First-principles data

Task: estimate the r2SCAN result for the (10-11) surface of Ba4YMn3O12 (R-3m) (ending in Ba over O, 2 O, Ba, O and 2 O and, on the other side, ending in Y over Ba).
Answer: mean surface energy γ 1.12 J/m^2 and mean tensile surface stress τ (in-plane average) 1.0 N/m

Q: What does r2SCAN give for a (100)-oriented orthorhombic Sc3P surface (Pnma) (outermost layer Sc, subsurface Sc and, on the other side, outermost layer P, subsurface 2 Sc)?
A: The mean surface energy γ is 1.56 J/m^2 and the mean tensile surface stress τ (in-plane average) is 1.2 N/m.

Task: estimate the r2SCAN result for a (100)-oriented triclinic V7TiO12 surface (P1) (outermost layer O, subsurface 2 O and 4 V and, on the other side, outermost layer O, subsurface 2 O and TiV3).
Answer: mean surface energy γ 1.55 J/m^2 and mean tensile surface stress τ (in-plane average) 0.3 N/m

Task: estimate the r2SCAN result for a (011)-oriented orthorhombic CuRh2Y2Si3 surface (Amm2) (outermost layer Y, subsurface Rh, Si and Cu and, on the other side, outermost layer Y, subsurface Rh, Si and Si).
Answer: mean surface energy γ 1.88 J/m^2 and mean tensile surface stress τ (in-plane average) 0.9 N/m

Q: What does r2SCAN+rVV10 give for a (100)-oriented triclinic Pb2Se5 surface (P1) (outermost layer Se, subsurface Pb and, on the other side, outermost layer 2 Se, subsurface Se)?
A: The mean surface energy γ is 0.43 J/m^2 and the mean tensile surface stress τ (in-plane average) is 0.4 N/m.

Task: estimate the r2SCAN result for the (001) surface of Sc4O (Cmce) (ending in O over Sc and, on the other side, ending in Sc over 2 Sc).
Answer: mean surface energy γ 1.35 J/m^2 and mean tensile surface stress τ (in-plane average) 0.3 N/m

Q: What does r2SCAN give for a (101)-oriented tetragonal FeBiO4 surface (I41md) (outermost layer a half-occupied layer of O, subsurface Fe and, on the other side, outermost layer a half-occupied layer of O, subsurface Bi, O and BiO2)?
A: The mean surface energy γ is 1.16 J/m^2 and the mean tensile surface stress τ (in-plane average) is 1.6 N/m.

Q: What does r2SCAN give for a (001)-oriented tetragonal MoNb7 surface (P4/mmm) (outermost layer Nb, subsurface Nb, Nb, Nb and Nb and, on the other side, outermost layer Nb, subsurface Mo)?
A: The mean surface energy γ is 2.54 J/m^2 and the mean tensile surface stress τ (in-plane average) is 0.9 N/m.

Q: What does r2SCAN give for a (111)-oriented cubic AuLi3 surface (Fm-3m) (outermost layer Li, subsurface Li and Au and, on the other side, outermost layer Li, subsurface Au)?
A: The mean surface energy γ is 0.64 J/m^2 and the mean tensile surface stress τ (in-plane average) is 0.6 N/m.

Q: What does r2SCAN+rVV10 give for a (001)-oriented orthorhombic Bi4Ag4Ba3 surface (Immm) (outermost layer a half-occupied layer of Ba, subsurface 2 Ag and, on the other side, outermost layer a half-occupied layer of Ba, subsurface BaBi2)?
A: The mean surface energy γ is 0.76 J/m^2 and the mean tensile surface stress τ (in-plane average) is 0.1 N/m.

Task: estimate the r2SCAN result for a (13-3)-oriented monoclinic Cu2SiSe3 surface (Cc) (outermost layer Cu2SiSe3, subsurface Cu2SiSe3).
Answer: mean surface energy γ 0.36 J/m^2, depth of empty surface states below the conduction band minimum 0.43 eV and mean tensile surface stress τ (in-plane average) 0.5 N/m

Q: What does r2SCAN give for a (001)-oriented tetragonal GaIr2SrSi surface (P4/nmm) (outermost layer a half-occupied layer of Sr, subsurface Si and, on the other side, outermost layer a half-occupied layer of Sr, subsurface Ir)?
A: The mean surface energy γ is 1.46 J/m^2 and the mean tensile surface stress τ (in-plane average) is 1.7 N/m.

Task: estimate the r2SCAN result for a (110)-oriented monoclinic Fe3Y4B6 surface (C2/m) (outermost layer a half-occupied layer of Y, subsurface 2 B and Y and, on the other side, outermost layer a half-occupied layer of Y, subsurface Y, 2 B and Fe).
Answer: mean surface energy γ 1.89 J/m^2 and mean tensile surface stress τ (in-plane average) 2.0 N/m

Task: estimate the r2SCAN result for a (101)-oriented tetragonal Nb7BaO9 surface (P4/mmm) (outermost layer Nb2O2, subsurface NbO and, on the other side, outermost layer 2 O, subsurface Nb2O2).
Answer: mean surface energy γ 1.86 J/m^2 and mean tensile surface stress τ (in-plane average) 1.2 N/m

Q: What does r2SCAN give for the (210) surface of Y3GaC (Pm-3m) (ending in YGa over Y2C and, on the other side, ending in Y2C over YGa)?
A: The mean surface energy γ is 1.44 J/m^2 and the mean tensile surface stress τ (in-plane average) is 1.0 N/m.

Task: estimate the r2SCAN result for a (100)-oriented tetragonal Ni4ZrSc5 surface (P4/mmm) (outermost layer Ni (out of ZrNi4), subsurface 5 Sc and, on the other side, outermost layer ZrNi3 (out of ZrNi4), subsurface 5 Sc).
Answer: mean surface energy γ 1.84 J/m^2 and mean tensile surface stress τ (in-plane average) 0.7 N/m

Q: What does r2SCAN give for a (001)-oriented orthorhombic Ga2Fe3Mn3 surface (Pmmm) (outermost layer MnGa, subsurface 2 Fe and, on the other side, outermost layer MnFe, subsurface MnGa)?
A: The mean surface energy γ is 1.92 J/m^2 and the mean tensile surface stress τ (in-plane average) is 1.1 N/m.

Q: What does r2SCAN give for a (101)-oriented tetragonal CoCu2Ba2O2S2 surface (I4/mmm) (outermost layer a half-occupied layer of Ba, subsurface O and, on the other side, outermost layer a half-occupied layer of Ba, subsurface Cu)?
A: The mean surface energy γ is 0.77 J/m^2 and the mean tensile surface stress τ (in-plane average) is 0.1 N/m.

Q: What does r2SCAN give for a (010)-oriented orthorhombic Al2InPd3Y3 surface (Amm2) (outermost layer Pd, subsurface Y and, on the other side, outermost layer Al, subsurface YPdIn)?
A: The mean surface energy γ is 1.37 J/m^2 and the mean tensile surface stress τ (in-plane average) is 0.5 N/m.

Task: estimate the r2SCAN+rVV10 result for a (100)-oriented monoclinic WTaTe4 surface (Cm) (outermost layer Te, subsurface Te and W and, on the other side, outermost layer Te, subsurface Te and Ta).
Answer: mean surface energy γ 0.21 J/m^2, work of cleavage 26.8 meV/Å² and mean tensile surface stress τ (in-plane average) 0.7 N/m

Task: estimate the r2SCAN+U result for a (11-20)-oriented rhombohedral MoV2HfO6 surface (R3) (outermost layer O, subsurface O, O and HfV2Mo and, on the other side, outermost layer O, subsurface 2 O).
Answer: mean surface energy γ 1.69 J/m^2, filled surface-state level above Ev 0.28 eV, depth of empty surface states below the conduction band minimum 0.12 eV and mean tensile surface stress τ (in-plane average) 0.8 N/m

Q: What does r2SCAN give for the (110) surface of L12 YPt3 (Pm-3m) (ending in YPt over 2 Pt and, on the other side, ending in 2 Pt over YPt)?
A: The mean surface energy γ is 1.96 J/m^2 and the mean tensile surface stress τ (in-plane average) is 1.1 N/m.

Task: estimate the r2SCAN result for the (001) surface of CrCoP (Pnma) (ending in Cr over P and, on the other side, ending in Cr over P, Co, Co and P).
Answer: mean surface energy γ 1.98 J/m^2 and mean tensile surface stress τ (in-plane average) 0.4 N/m

Q: What does r2SCAN give for a (001)-oriented orthorhombic NiYGe surface (Pnma) (outermost layer a half-occupied layer of Y, subsurface Y and, on the other side, outermost layer a half-occupied layer of Y, subsurface NiGe)?
A: The mean surface energy γ is 1.76 J/m^2 and the mean tensile surface stress τ (in-plane average) is 1.4 N/m.

Q: What does r2SCAN give for a (0001)-oriented C14 Re2Nd surface (outermost layer Re, subsurface Nd and, on the other side, outermost layer Nd, subsurface 3 Re)?
A: The mean surface energy γ is 1.85 J/m^2 and the mean tensile surface stress τ (in-plane average) is 3.6 N/m.

Q: What does r2SCAN give for a (001)-oriented monoclinic V4NiS8 surface (C2/m) (outermost layer S, subsurface S and 2 V and, on the other side, outermost layer 2 S, subsurface V)?
A: The mean surface energy γ is 0.62 J/m^2 and the mean tensile surface stress τ (in-plane average) is 1.0 N/m.

Q: What does r2SCAN give for the (001) surface of V2Ru (I4/mmm) (ending in V over V and, on the other side, ending in Ru over V)?
A: The mean surface energy γ is 3.30 J/m^2 and the mean tensile surface stress τ (in-plane average) is 2.5 N/m.

Q: What does r2SCAN give for a (10-11)-oriented rhombohedral Ti5CN4 surface (R-3m) (outermost layer N, subsurface Ti and N and, on the other side, outermost layer Ti, subsurface N, C, Ti and Ti)?
A: The mean surface energy γ is 2.86 J/m^2 and the mean tensile surface stress τ (in-plane average) is 0.8 N/m.

Task: estimate the r2SCAN result for a (101)-oriented tetragonal Fe3Cu2Sr4O8Se2 surface (I4/mmm) (outermost layer 2 Cu, subsurface 2 Se and, on the other side, outermost layer 2 Sr, subsurface 2 O).
Answer: mean surface energy γ 0.94 J/m^2 and mean tensile surface stress τ (in-plane average) 1.2 N/m

Task: estimate the r2SCAN result for a (101)-oriented monoclinic NiAsO2 surface (P2/c) (outermost layer O, subsurface NiAs0.5 (out of NiAs) and O and, on the other side, outermost layer 0.5 As (out of NiAs), subsurface O).
Answer: mean surface energy γ 0.61 J/m^2 and mean tensile surface stress τ (in-plane average) 1.1 N/m

Q: What does r2SCAN give for a (100)-oriented cubic Cu7LaO12 surface (Im-3) (outermost layer LaCu3O4, subsurface 2 O and, on the other side, outermost layer 2 O, subsurface 2 O and 4 Cu)?
A: The mean surface energy γ is 1.44 J/m^2 and the mean tensile surface stress τ (in-plane average) is 1.3 N/m.

Task: estimate the r2SCAN result for a (0001)-oriented hexagonal Sc5Ge3S surface (P63/mcm) (outermost layer Sc2S, subsurface Sc3Ge3 and, on the other side, outermost layer Sc3Ge3, subsurface Sc2S).
Answer: mean surface energy γ 1.33 J/m^2 and mean tensile surface stress τ (in-plane average) 0.5 N/m